DFT results

Compound  Space group  System  Functional  Remark  Result
BP  F-43m  O on P's site at the coherent twin boundary on (111), a rotation twin, charge +1  HSE06 on r²SCAN geometries  not checked against measurements  dopant segregation energy at the site closest to the fault plane, taken from the side of the polar fault with the lower dopant energy, negative values meaning segregation is favored 0.067 eV; dopant segregation energy at the most favorable site near the fault, taken from the side of the polar fault with the lower dopant energy, negative values meaning segregation is favored 0.005 eV
amorphous 2:1:3 indium-gallium-zinc oxide  -  O atom (neighbours Ga at 1.95 Å (which has 5 O), Zn at 2.11 Å (3 O), In at 2.34 Å (5 O), In at 2.36 Å (6 O), In at 2.46 Å (5 O); 2.1 Å from the defect) at an O vacancy (charge 0; the missing O was bonded to 2 In and 1 Zn; nearest metals Zn at 1.3 Å, In at 2.1 Å, In at 2.2 Å, Ga at 2.9 Å and Ga at 3.0 Å)  LAK on r²SCAN geometries  such values missed their lab check; a learned potential made the glass; the sign means little, as η is near 1  nuclear quadrupole coupling constant C_Q of ¹⁷O -2.13 MHz; electric field gradient asymmetry parameter 0.82
diamond cubic Si  Fd-3m  In on Si's site next to interstitial Fe, net spin 4 μB at charge +1 and 3 μB at charge 0  HISS  this method missed its lab check  donor level (+/0) above E_v 0.26 eV; donor level (+/0) below E_c 1.16 eV
RuAl  Pm-3m  vacancy-mediated Y diffusion, occupying the Ru lattice site, associated with a missing Ru atom  RPBE on r²SCAN geometries  not checked against measurements; an upper bound; activation energies built on it missed their lab check  E_m (3D) 2.00 eV; energy of the highest solute–vacancy exchange transition state above the lowest-energy solute–vacancy pair 1.08 eV
wurtzite GaN  P63mc  Sc–Fe complex (Sc(Ga)–Fe(Ga)), charge +1, spin 2, about C1 symmetry, nucleus: Ga with 4 N at 1.92 to 1.98 Å, 3.23 Å from the atom with the most spin  HSE06  -  ⁶⁹Ga quadrupolar coupling constant C_Q 18.3 MHz; asymmetry parameter η 0.41; Voronoi atomic spin population ρ 0.014 electrons; N_s↑ − N_s↓ in the atom's PAW sphere 0.004 electrons; l = 1 component of the spin population in the atom's PAW sphere 0.011 electrons; d-projected spin magnetization within the atom's PAW sphere 0.001 electrons
amorphous ZrO2  -  reaction Zr-O + H2S → Zr-SH + H-O of one molecule with one Zr-O bond, at one 2.01 Å bond picked for a low transition state, with the attacked Zr bonded to 6 O, and the leaving O to 3 Zr at angles of 99° and 151° to the bond  r²SCAN+rVV10  a learned potential made the glass; other bonds change too  zero-point correction ΔE_ZPE for the intact molecule adjacent to the bond before reaction (vs. isolated molecule and pristine glass) 0.11 eV
amorphous GaZnO_x (Ga/Zn = 1/1)  -  O atom (bonded to 1 Ga and 3 Zn; 2.56 Å from the defect) at interstitial H (charge -1; as H on metal; nearest metals Zn at 1.7 Å, Zn at 1.8 Å, Zn at 2.3 Å, Zn at 2.4 Å and Zn at 2.7 Å)  r²SCAN  such values missed their lab check; a learned potential made the glass; usually not the lowest form at this charge; includes a lasting rearrangement of the glass  nuclear quadrupole coupling constant C_Q of ¹⁷O 3.38 MHz; electric field gradient asymmetry parameter 0.47
Ir  Fm-3m  (111) cleavage through a layer of substitutional Ga on Ir sites, Ga in the uncleaved crystal, Ga areal density 3.91 nm⁻², i.e. 1 per 4 primitive 2D cells, uncharged cell, interlayer spacing 2.22 Å at the cut  r²SCAN  -  q_Bader(Ga) 0.97 e; shortest Ga-Ir interatomic distance 2.72 Å; elongation along the sheet normal 0.02 Å
RuTi  Pm-3m  vacancy-mediated Zr diffusion, occupying the Ti lattice site, associated with a missing Ti atom  r²SCAN  -  Bader charge on Zr at the saddle point 1.53 e; Zr magnetic moment at the saddle point 0 μ_B; saddle-point relaxation volume 4.9 Å³; d_min(Zr-Ru) at the TS 2.67 Å; d_min(Zr-Ti) at the TS 3.09 Å
zircon-type ZrSiO4  -  Ag substituting for Si (Ag(Si))  DD-RSH-CAM  the carriers may be the host's own; a charge may not be stable; a further charge may be stable  highest stable charge q 3 e
gas-phase proton-transfer reaction WO(CH3O)Cl3 + CH3OH → WO(CH3O)2Cl2 + HCl  -  -  transition-state theory with Eckart tunneling on ωB97M-V//ωB97X-D3(BJ)  this method missed its lab check on rates; overstated, as the saddle lies below the reactants  log10 of the fraction of collisions leading to reaction at 100 °C (high-pressure limit) -4.2; log10 of the fraction of collisions leading to reaction at 200 °C (high-pressure limit) -4.5; log10 of the fraction of collisions leading to reaction at 300 °C (high-pressure limit) -4.6; log10 of the fraction of collisions leading to reaction at 400 °C (high-pressure limit) -4.7
wurtzite AlN  P63mc  S–C complex (S(N)–C(N)), charge +1, spin 1/2, about Cs symmetry, nucleus: Al with 3 N at 1.88 to 1.90 Å and 1 C at 1.94 Å, 1.94 Å from the atom with the most spin, mean of 2 alike  DD-PBE0 on HSE06 geometries  -  ²⁷Al C_Q -4.56 MHz; Voronoi atomic spin population ρ 0.004 electrons
bare bixbyite Y2O3(111)  -  ligand transfer O* + Hacnac → O-H* + acnac* (acnac = 4-iminopent-2-en-2-olate), which hands acnac to a top Y atom (originally bonded to 5 O), 1.94 nm² cell  ωB97M-V//r²SCAN+rVV10  not checked against measurements; the ligand ends on another atom  E(TS) − E(adsorbed state) 0.14 eV; TS energy relative to separated reactants -1.85 eV; reverse barrier 0.78 eV; overall barrier (largest rise from any state to a later one) 0.14 eV
amorphous 2:3:1 indium-gallium-zinc oxide  -  Ga atom (bonded to 4 O; 3.35 Å from the defect) at interstitial H (charge -1; as H on metal; nearest metals Ga at 1.6 Å, In at 1.9 Å, Ga at 2.9 Å, In at 3.3 Å and Ga at 3.4 Å)  HSE06 on r²SCAN geometries  such values missed their lab check; a learned potential made the glass; usually not the lowest form at this charge; includes a lasting rearrangement of the glass  NQCC C_Q for Ga-71 31.4 MHz
amorphous In-Ga-Zn oxide (In:Ga:Zn = 1:3:2)  -  O atom (bonded to 2 Ga and 1 Zn; 3.99 Å from the defect) at an O vacancy with one H 3.6 Å away (charge -1; as H on metal; the missing O was bonded to 1 Ga and 3 Zn; the metals nearest to the vacant site are Zn at 1.2 Å, Ga at 1.6 Å, Zn at 2.4 Å, Ga at 3.0 Å and Ga at 3.5 Å)  HSE06 on r²SCAN geometries  such values missed their lab check; a learned potential made the glass; metals trap two of the electrons, and in HSE06 such forms are almost never as stable as charge +1  nuclear quadrupole coupling constant C_Q of ¹⁷O 4.40 MHz
Zn2SnO4 (P4122) with Ce at 3.1×10²¹ cm⁻³ on 25% of Sn sites  -  periodically repeated neutral dopants, lattice constants fixed at the undoped r2SCAN values, no SOC  LAK on r²SCAN geometries  the same calculation in HSE06 missed its lab check; other states lie between the host-like edges  theoretical change in the gap between the host-like VBM and CBM on doping 0.330 eV
amorphous In-Zn oxide (In:Zn = 1:2)  -  In atom (bonded to 6 O; 2.59 Å from the defect) at interstitial H (charge -1; as a hydroxyl; nearest metals In at 2.5 Å, In at 2.6 Å, In at 2.8 Å, In at 2.9 Å and In at 3.3 Å)  r²SCAN  not checked against measurements; a learned potential made the glass; metals trap two of the electrons, and in HSE06 such forms are almost never as stable as charge +1; includes a lasting rearrangement of the glass; without the cell's charged background, about 0.2 eV higher per unit of positive charge; with the core hole its sign may differ  In 1s BE shift (initial state only) vs. mean In BE of the defect-free film -0.13 eV; initial-state ΔBE(In 1s) vs. the same atom without the defect 0.14 eV
diamond-cubic Ge  Fd-3m  O–C complex (O(i)–C(Ge)), at the measured lattice, charge 0, Cs symmetry, local vibrational mode: the 2nd highest of 5  r²SCAN  -  harmonic vibrational wavenumber 611 cm^-1; harmonic mode frequency ω (64-site supercell, Brillouin zone sampled at one point) 613 cm^-1; harmonic frequency ω with the defect oxygen atom labeled as ¹⁸O instead of ¹⁶O 610 cm^-1; vibrational frequency in the harmonic approximation with the defect's C labelled as ¹³C rather than ¹²C 589 cm^-1
β-Si3N4(10-10) with 4.5 NH2 and 4.5 NH per nm²  -  C atom (in C5H7O2, which has no bond to the surface; bonded to O and 2 C; one of 2 alike) of reacted acetylacetone (enol) (split into C5H7O2 (with no bond to the surface) and H (on N)), coverage 0.76 per nm²  r²SCAN+rVV10  other products may be lower  bond length d(C-O) 1.25 Å; shortest C–C bond length 1.42 Å; longest C–C bond 1.52 Å; vertical position with respect to the top non-H surface atom prior to adsorption 1.1 Å
Mg substituting for Al at the Σ5 (310)[001] symmetric tilt grain boundary in θ-CuAl2  -  1.1 at/nm² of solute  r²SCAN + Landauer transport  this method missed its lab check on pure metals' clean boundaries; may include another fault beside the boundary; may not be converged  increase in resistance-area product over the clean boundary 0.035 fΩ m²; specific resistance 0.537 fΩ m²; average electron reflection coefficient 33.2 %; Landauer conductance per unit cross-sectional area 0.6183 ×10¹⁵ S/m²
the reaction Al(CH3)2Cl* → Al(CH3)Cl* + CH3* on Rh(100)  -  -  RPBE//rev-vdW-DF2  it probably has a faster way to split; the saddle is mainly another motion than the bond's breaking; the top lies below the separated reactants or products  E_a from the adsorbed reactant -0.03 eV; saddle-point energy with respect to the gaseous reactant -0.84 eV
a-HfO2 carrying 6.7 OH nm⁻², 1.7 nm⁻² of which were then replaced by Cl  -  recoil ejection of HfCl from the surface, outward-normal kick to the whole HfCl group incl. shared ligands, 6 Hf-O and 1 Cl-Hf bonds to the surface, Hf 3.57 Å below the highest atom, 1.19 nm² cell, 0 K, one trajectory, 13.71 eV recoil, departing fragment = kicked atoms plus ligands that stayed on them, minus any that broke away  r²SCAN molecular dynamics  may be off, as the trajectory didn't conserve energy well; a learned potential made the glass  sphere-projected magnetic moment of the leaving fragment at 190.18 fs 0.00 μ_B; sphere-projected magnetic moment of the leaving fragment at 238.18 fs 0.00 μ_B; sphere-projected magnetic moment of the leaving fragment at 293.65 fs 0.00 μ_B; sphere-projected magnetic moment of the leaving fragment at 350.63 fs 0.00 μ_B; sphere-projected magnetic moment of the leaving fragment at 409.58 fs 0.00 μ_B
SnO2 (P42/mnm) with a substitutional selenium concentration of 1.1×10²¹ cm⁻³ (4.17% of the tin positions)  -  periodically repeated neutral dopants, lattice constants fixed at the undoped r2SCAN values, no SOC  TASK on r²SCAN geometries  not checked against measurements  theoretical average energy of the dopant-induced band in the gap above E_v 0.73 eV; theoretical energy of the in-gap impurity band bottom with respect to the valence band edge 0.54 eV; theoretical upper edge of the in-gap impurity band relative to the VBM 0.79 eV; fractional occupancy f of the in-gap impurity band 100 %; proportion of the impurity-induced gap states residing on selenium 19 %; percentage of the dopant-induced band in the gap residing on the atoms next to selenium 59 %
SiH2I2 adsorbed on Br-precovered (7.9 nm⁻²) Si-terminated TaSi2(10-12)  -  in-plane cell area 1.53 nm²  rev-vdW-DF2  this method missed its lab check on clean surfaces; the surface itself rearranges; an adsorbed state may be short-lived; it may split as it lands; the layer has a lower arrangement that the search missed; may include a further rebuilding of the surface; it binds differently on the clean surface  coverage-induced change in adsorption energy from the clean surface (positive if weaker) 0.72 eV
clean rutile SnO2(110) slab  -  ordered monolayer of the phosphonic acid C11H26NO3P (R-PO(OH)2 → RPO3H* + H*, R = 11-aminoundecyl, H* on a surface anion)  optB88-vdW on rev-vdW-DF2 geometries  this kind of calculation missed its lab check; sensitive to the slab's thickness; at one density or more, not every molecule is bonded to the surface; at one density or more, a proton has passed between the heads, so the equation gives their average form; at one density or more, protons moved, so the layer isn't quite the equation's product  packing density with the lowest energy per molecule among 2.33, 3.11 and 4.66 2.33 molecules/nm²
HfZrO4  Pc  Al on Zr's site next to a vacancy of O, polar orthorhombic phase, Hf and Zr in alternate (001) planes, charge 0, spin 1/2, on the O site with 2 Hf and 2 Zr at a mean 2.19 Å, about C1 symmetry, nucleus: Zr with 6 O at 2.04 to 2.24 Å, with the most spin  r²SCAN on HSE06 geometries  not checked against measurements  quadrupolar coupling constant of ⁹¹Zr -47.3 MHz
amorphous In-Ga-Zn oxide (In:Ga:Zn = 2:1:1)  -  O atom (bonded to 1 In, 1 Ga and 2 Zn; 3.90 Å from the defect) at interstitial H (charge -1; as a hydroxyl; nearest metals Ga at 2.2 Å, Zn at 2.3 Å, In at 2.4 Å, In at 3.0 Å and In at 3.0 Å)  r²SCAN  not checked against measurements; a learned potential made the glass; it may ionize in a larger cell; metals trap two of the electrons, and in HSE06 such forms are almost never as stable as charge +1; without the cell's charged background, about 0.2 eV higher per unit of positive charge; with the core hole its sign may differ  O 1s BE shift (initial state only) vs. mean O BE of the defect-free film 0.23 eV; initial-state ΔBE(O 1s) vs. the same atom without the defect 0.04 eV
α-quartz GeO2  P3121  Y–P complex (Y(Ge)–P(Ge)), charge +1, spin 1/2, about C1 symmetry, nucleus: P with 4 O at 1.49 to 1.56 Å, part of the defect, 3.65 Å from the atom with the most spin  HSE06  a lower, rearranged state exists; the isotropic part lacks core polarization  smallest-magnitude principal value of the ³¹P hyperfine tensor 0.66 MHz; ³¹P A-tensor principal component of second-largest magnitude -1.12 MHz; largest-magnitude principal value of the ³¹P hyperfine tensor -1.16 MHz
one Zr atom adsorbed on bare β-Mo2N-type tetragonal W2N(001)  -  -  rev-vdW-DF2  the surface is metastable, as it has a lower form  shortest adatom–N bond length at the global-minimum site 2.06 Å; vertical adatom height in the most favourable adsorption site, referenced to the clean surface's outermost atom 1.67 Å; QTAIM (Bader) charge at the minimum-energy site 0.91 e; absolute Hirshfeld spin moment of the adatom at its most stable site 0.00 μ_B
otherwise H-covered Si(001)-2×1, with its top layer of Ge  -  reaction B(C2H5)2* → BH(C2H5)* + C2H4(g) (β-hydride elimination; the group's β H atom goes to the B atom that bore the alkyl) at the two atoms of one dimer (Ge-B(C2H5)2 and Ge-H), in-plane supercell area of 2.36 nm²  RPBE//r²SCAN+rVV10  not checked against measurements  E(separated products) − E(initial state) 1.14 eV
In on the P sublattice near the interface of an In0.5Ga0.5As film pseudomorphic to InP(001)  -  8.1 Å deep in InP, measured from interface 1, 4-fold coordinated by In  HISS  one site in one model; shallow levels aren't counted  q(E_F = E_VBM), In0.5Ga0.5As 1 e; q (E_F at In0.5Ga0.5As CBM) -1 e
the reaction Al(N(CH3)2)3* → Al(N(CH3)2)2* + N(CH3)2* on Al/Sc-terminated Al3Sc(111) precovered with 3.4 N(CH3)2 per nm²  -  2.03 nm² cell  rev-vdW-DF2  the layer rearranges into a higher form than its reference, and a lower one may exist  stretched Al-N bond length in the TS geometry (bond breaking) 2.71 Å; ν_imag of the transition state (magnitude, slab frozen) 141 cm^-1; q_Bader(ads) at the TS -1.21 e; zero-point vibrational energy correction to the forward reaction barrier 0.02 eV